face-centered cubic palladium(110) surface, 11.0 Å thick film by DFT (PBEsol) -> average nearest-neighbor distance ⟨d_NN⟩ 2.682 Å, film thickness measured between the outermost atomic centers 9.414 Å, shortest nearest-neighbor distance 2.661 Å
PdPtSTe [R3m], sheet, 2 layers by r²SCAN+D3(BJ) -> average nearest-neighbor distance ⟨d_NN⟩ 2.467 Å, vertical distance between the top and bottom atoms 10.04 Å, average layer spacing d_avg 6.278 Å
CoCu2, (001) film, about 11 Å thick, with Ag for the outermost Cu by DFT (PBEsol) -> average nearest-neighbor distance ⟨d_NN⟩ 2.449 Å, vertical distance between the top and bottom atoms 9.791 Å, substituent–host NN distance in the slab 2.744 Å
TiNbO4 [I-4m2], (100) surface, 3.9 Å film by DFT (PBEsol) -> average nearest-neighbor distance ⟨d_NN⟩ 1.869 Å, film thickness measured between the outermost atomic centers 2.317 Å, shortest nearest-neighbor distance 1.787 Å